Simulation summary

## monoclinic zirconia [No. 14], silicon replacing zirconium, net magnetization 0 μB (q = 0), 1 μB (q = -1), metastable geometry for q = 0
HSE06 results
remark: the host also self-traps holes; such values missed their lab check
emission FWHM at 0 K for hole capture in charge state -1: 0.42 eV

## corundum (alumina), interstitial hydrogen, charge +1, C1 symmetry, atom: the defect's H, with 1 O as neighbours
r²SCAN results
H···A distance (A = nearest acceptor faced by O–H, here O): 1.72 angstrom
oxygen–oxygen distance from the donor to the closest acceptor that its O–H bond points towards: 2.58 angstrom
∠O–H···O (nearest acceptor faced by O–H): 143 deg

## β-Si$_{3}$N$_{4}$(0001) (initially 6.0 F/nm² + 6.0 NH/nm²) after 0.7 (N → 3 F) exchanges per nm², 1.50 nm² supercell
rev-vdW-DF2//r2SCAN+rVV10 results
remark: a rebuilt layer, which a real surface needn't reach
shift of the vacuum level from the unmodified surface, relative to the potential deep in the slab: 0.21 eV

## aqueous cleavage of the Si-O bond of Si(OH)2(O⁻)-OSiH3 (a cluster model of SiO2 in an alkali) by water (helped by H3PO4), with 3 extra explicit water molecules and 1 M etchant, via an associative route
ωB97M-V/C-PCM//B3LYP-D4 results
remark: this method missed its lab check
Gibbs free energy of the reactant complex relative to the separated reactants at 25 °C: -73.7 kJ/mol
G$_{rel}$ of the 1st TS (forming Si–O bond, 25 °C, zero at separated reactants): -23.8 kJ/mol
free energy of intermediate 1 (adduct) at 25 °C with respect to the separated reactants: -30.0 kJ/mol
free energy of intermediate 2 (an adduct) with respect to the isolated reactants at 25 °C: -26.5 kJ/mol
G(INT3, adduct) − G(separated reactants) at 25 °C: -16.7 kJ/mol
ΔG‡ of TS4 (Si–O bond scission) measured from the separated reactants at 25 °C: -13.7 kJ/mol

## ZnO (zinc oxide), lithium replacing zinc, dopant-favourable growth limit, (Δμ_Li, Δμ_Zn) = (-2.48, -2.18) eV with respect to the elements
r2SCAN with HSE06 band edges results
remark: not checked against measurements
E$_{form}$ at the VBM (q = +1): 2.36 eV
E$_{form}$ at the VBM (q = 0): 1.73 eV
E$_{form}$ at the VBM (q = -1): 2.09 eV
formation energy for E$_{F}$ in the middle of the band gap: 0.82 eV

## CHCHCHCHC/RuSi(110) (CsCl-type, Ru/Si-terminated)
rev-vdW-DF2 results
remark: the surface itself rearranges
smallest bond length between C of the adsorbate and Si of the surface: 1.84 angstrom
smallest bond length between C of the adsorbate and Ru of the surface: 2.08 angstrom
largest C-C bond length inside the adsorbate: 1.44 angstrom
longest C-H bond length in the adsorbate: 1.10 angstrom

## bare Ru(0001) surface, HfCl4 adsorbed on a full inhibitor layer of isopropanol (bound by iPrOH → C3H7O* + ½ H2; 3.8 per nm²), less one molecule per cell,, surface cell area 1.57 nm²
optB88-vdW//r2SCAN+rVV10 results
remark: not checked against measurements; the inhibitors move aside, over an unknown barrier
energy change on adsorption of the intact molecule (negative if bound): -3.01 eV

## pristine Mo(110), surface Mo atom (bonded to 10 Mo, and to N of the adsorbate; 0.1 Å above the adsorbate-free surface's top heavy atom) beside intact adsorbed SiMe3(NEt2), areal coverage of 0.89 per square nanometer
r2SCAN ΔSCF on r2SCAN+rVV10 geometries results
remark: its lab check passed, but had no case like this
binding energy E$_{b}$ of the molybdenum 3d5/2 level with respect to the Fermi energy after calibration to one experimental line: 227.79 eV
Mo 3d5/2 CLS relative to the substrate component: -0.11 eV
initial-state term of ΔE$_{B}$(Mo 3d5/2) relative to the substrate line: 0.06 eV
screening component of the substrate-referenced molybdenum 3d5/2 binding-energy shift: -0.17 eV